Calculated properties

We ran transition-state theory on HSE06-D3(BJ)//r2SCAN+rVV10 on tricarbonyl(trimethylenemethane)ruthenium adsorbed on a full inhibitor layer of acetic acid (bound by AcOH + OH* → C2H3O2* + H2O; 3.9 per nm²), less one molecule per cell, on amorphous Ta2O5 with 4.7×10¹⁴ OH/cm² (supercell area 1.27 nm², p_gas = 10 Pa) (remark: not checked against measurements; one patch of a glass that a learned potential made; the slab has a lower form; with estimated vibrations) and found that its log10 of the equilibrium fractional coverage of the molecular (non-dissociated) precursor state at 250 °C, ignoring its reactions is -2.4.